DFT results

| formula | symmetry | system | method | remark | substitution energy [eV] |
|---|---|---|---|---|---|
| triclinic Nb2W2Se7Te | P1 | As_Se center (site 3 of 7), 1 out of 14 | MACE-MPA-0 (machine-learned potential) | doubtful: it includes the strain energy of another functional's geometry | 1.33 |